NbW3C3 (#221) was studied in DFT-PBEsol, where its mass per unit volume equals 14.15 g/cm³, its energy above the convex hull of competing phases equals 210 meV/atom and its N(E_F) equals 0.42 per eV per atom.
Within DFT-r2SCAN, HfTa2Nb3Ga2 (#25) is found to have a mass per unit volume of 11.30 g/cm³, an energy above the convex hull of competing phases of 145 meV/atom, an energy of cohesion of 6.07 eV atom⁻¹ and a N(E_F) of 1.20 per eV per atom.
Within DFT (LDA), ErHg2In (#225) is found to have a mass per unit volume of 13.05 g/cm³ and a N(E_F) of 0.22 per eV per atom.
BiMnSnO5 (#55) was studied in r2SCAN+U, where its mass per unit volume equals 7.43 g/cm³ and its energy above the convex hull of competing phases equals 43 meV/atom.
NbO2 (P21/c) was studied in optB86b-vdW, where its mass per unit volume equals 5.85 g/cm³, its energy above the convex hull of competing phases equals 17 meV/atom and its N(E_F) equals 0.39 per eV per atom. Measurements on NbO2 (tetragonal, I41/a) find a density of 5.9 g/cm³ (theoretical density).
Within r2SCAN+rVV10, K2AuBi (Cmcm) is found to have a mass per unit volume of 5.87 g/cm³, an energy above the convex hull of competing phases of -23 meV/atom and an energy of cohesion of 2.54 eV atom⁻¹.
Sr2NiO3 (#71) was studied in DFT-r2SCAN, where its mass per unit volume equals 5.54 g/cm³, its energy above the convex hull of competing phases equals -26 meV/atom and its energy of cohesion equals 5.19 eV atom⁻¹.
CsW6Sb2O24(NO2) (#146) was studied in r2SCAN+U, where its mass per unit volume equals 5.80 g/cm³ and its energy above the convex hull of competing phases equals 33 meV/atom.
ZnAlPSe (#160) was studied in DFT-r2SCAN, where its mass per unit volume equals 3.91 g/cm³, its energy above the convex hull of competing phases equals 9 meV/atom and its energy of cohesion equals 3.53 eV atom⁻¹.
YBiZrO4Cl2 (#107) was studied in r2SCAN+rVV10, where its mass per unit volume equals 6.30 g/cm³, its energy above the convex hull of competing phases equals 54 meV/atom and its energy of cohesion equals 5.86 eV atom⁻¹.
Within r2SCAN+rVV10, ZnBe3Te4 (#215) is found to have a mass per unit volume of 5.26 g/cm³, an energy above the convex hull of competing phases of 17 meV/atom and an energy of cohesion of 3.38 eV atom⁻¹.
Na6Pd3TeS5 (#8) was studied in rev-vdW-DF2, where its mass per unit volume equals 3.80 g/cm³ and its energy above the convex hull of competing phases equals 38 meV/atom.